DFT results

r²SCAN predicts that ErScSeS2 in No. 62 has a shear modulus of 38 GPa and a Young's modulus of 96 GPa.